First-principles data

Calculations on Sr₃Mg₂Zn (P4/mmm) with r2SCAN meta-GGA yield a reflectance dip wavelength of 670 nm and a reflectance at the dip minimum of 55 %.

With r2SCAN meta-GGA, we obtain for LaAgAu₄ (F4̄3m) a plasma frequency of 3.58 eV, an RMS Fermi velocity of 4.46 ×10⁵ m/s and a ρ·λ of 19.1 ×10⁻¹⁶ Ω m².

With r2SCAN meta-GGA, we obtain for La₂NiPd₃Sn₄ (P4̄m2) a Fermi-level density of states of 0.58 per eV per atom.

With r²SCAN+rVV10, we obtain for In₂CrGeSe₆ (C2/c) a hole band mass in a direction inclined at 16° to [001] of 1.8 m₀, a mh at 16° to the (100) plane normal of 2.0 m₀ and a hole mass along the b-axis of 2.8 m₀.

With r²SCAN+rVV10, we obtain for La₄PtPS₂ (P2/m) a Fermi-level density of states of 0.66 per eV per atom.

With r2SCAN meta-GGA, we obtain for Ni₂RhGa (P4/mmm) a plasma frequency of 5.28 eV, an RMS Fermi velocity of 4.36 ×10⁵ m/s, a ρ·λ of 8.64 ×10⁻¹⁶ Ω m², an ωp,min of 4.62 eV, a largest principal plasma frequency of 5.58 eV and a resistivity scaling figure of merit ρλ for the best axis of 8.29 ×10⁻¹⁶ Ω m².

In experiments on Zn2TiO4 (Fd-3m), the density is 5.12 g/cm³ (spinel). With r2SCAN meta-GGA, we obtain for Zn₂TiO₄ (Fd3̄m) an energy above the convex hull of 52 meV atom⁻¹, an E_coh of 5.03 eV per atom and a ρ of 5.37 g/cc.

Calculations on La₂GaSb (Cmcm) with r²SCAN+rVV10 yield an optical dielectric constant (real part, 633 nm) of 7.8 and an ε″(633 nm) of 15.